clean copper (111) surface, reaction Ru(EtCp)2 → C14H17Ru* + H* (by C-H scission; Ru(EtCp)2 = bis(ethylcyclopentadienyl)ruthenium) at a full inhibitor layer of iodoethane (bound by EtI → C2H5* + I*; 2.7 per nm²), less one molecule per cell,, 1.48 nm² cell by r²SCAN+rVV10 (remark: an unconfirmed saddle) → Bader charge of the reacting C atom at the transition state -0.29 e, Bader charge of the reacting H atom at the transition state -0.03 e
lone lithium (Li) atom on free-standing monolayer h-BN with a six-atom vacancy cluster forming one ring, where it lands, in a periodic sheet of 66 atoms by r²SCAN+rVV10 → highest filled level relative to the vacuum (on the atom's side) -4.61 eV, lowest empty level relative to the vacuum (on the atom's side) -2.81 eV
atomic H adsorbed on chlorinated α-Al2O3(0001), with 5.1 terminal Cl and 5.1 bridging OH per nm², coverage 0.73 per nm² by r²SCAN+rVV10 → net Bader charge on the adsorbate -0.07 e, vacuum level shift on adsorption -0.13 eV, magnitude of the adsorbate's Hirshfeld spin moment 0.48 μB
monoclinic hafnium oxide (P2$_{1}$/c), H at an interstitial site next to N at an interstitial site, net spin 1 μB at charge +3 and 0 μB at charge +2, in a metastable form at charge +2 by HSE (remark: the pair isn't bound at some charges; the host also self-traps holes; such energies were too low in their lab check) → vertical photoionization energy (hole release from charge +3) 3.87 eV
fluorosilicate glass (SiOF) with 7% F (modelled as Si36F8O68), reaction Si-O + H2O → Si-OH + H-O of one molecule with one Si-O bond, at one 1.63 Å bond picked for a low transition state and for a low product, with the attacked Si bonded to 4 O, and the leaving O to 2 Si at an angle of 123° to the bond by r²SCAN+rVV10 (remark: this method missed its lab check on reaction energies; the glass is a bond-switching model) → reaction energy (from the free gas and the empty glass, negative if favourable) -0.46 eV
amorphous-phase Co$_{80}$Si$_{20}$, melt-quenched, begun with parallel moments by GGA-PBEsol (remark: a learned potential made the glass) → density 8.26 g/cm³
initially bare CoSi2(111), ending in a Si-Co-Si trilayer, after adsorbing 0.9 H per nm², 1.10 nm² cell by rev-vdW-DF2//r²SCAN+rVV10 → work function 5.24 eV, change in work function from the unmodified surface -0.06 eV
Ta_4 on clean TiN(100), lowest form found, unreacted with the surface by r²SCAN+rVV10 (remark: this method missed its lab check; the program warned about an electronic state) → binding energy per atom against isolated adatoms (positive if bound) 2.19 eV, energy to detach one atom as an isolated adatom 4.00 eV, energy per atom relative to the bulk metal 1.93 eV, binding energy per atom against free atoms (positive if bound) 6.37 eV, energy to split into adsorbed clusters of 2 and 2 atoms 3.79 eV
clean tungsten (110) surface, reaction HfCp(NMe2)3 → Hf(C5H5)(NMe2)2* + NMe2* (HfCp(NMe2)3 = (cyclopentadienyl)tris(dimethylamido)hafnium) at a full inhibitor layer of benzotriazole (bound by benzotriazole → C6H5N3*; 2.0 per nm²), 1.48 nm² cell, gas at 10 Pa by transition-state theory on optB88-vdW//r²SCAN+rVV10 (remark: not checked against measurements; an unconfirmed saddle; with estimated vibrations) → log10 of the rate constant of the reaction from the adsorbed state in s⁻¹ (250 °C) -17.4
gaseous CF3CH by ωB97M-V//ωB97X-D3(BJ) (remark: not checked against measurements) → adiabatic ionization energy (the cation is rearranged) 7.50 eV
unsupported (101) nanosheet comprising 8 cationic layers of orthorhombic Pca21-ZrO$_{2}$, polar axis c, with 1 HCl taken up on each face per 37 Å² cell, faces named by its polarization as cut by r²SCAN+rVV10 (remark: not checked against measurements; the film left that phase as it relaxed, and what it became depends on the search) → excess stress per face along the cell's 5.06 Å edge (positive if tensile) -2.49 N/m, excess stress per face perpendicular to the cell's 5.06 Å edge (positive if tensile) 0.64 N/m, magnitude of the shear excess stress per face along the cell's 5.06 Å edge 0.23 N/m
interstitial C in a stack of amorphous HfO2 between Ru(0001) electrodes, 1.0 Å from the electrode's outer plane at interface 1, 10.5×10¹³ per cm² by GGA-PBEsol (remark: one site in one model) → number of Bader electrons that the electrode gains from the defect -0.65, Bader charge of the C atom -0.76 e